Simulation summary

Ba₂SrWO₆ (C2/m) | HSE | calculated E_g 4.35 eV
beta-MoGe₂(100) surface, 9.9 Å film | HSE | calculated E_g 0.00 eV [experiment: bulk MoGe2 (phase not stated): band gap = 0 eV (metallic, no gap)]
BaSnCuSe₃ (P2₁/m) | v2-sregTM (remark: doubtful: the cells may differ in a second way, such as a distortion that only some of them made, so their differences needn't come from the stated change) | calculated E_g 0.00 eV
CsPbAs(010) surface (R3m), 15.3 Å film | SG4 | calculated E_g 0.50 eV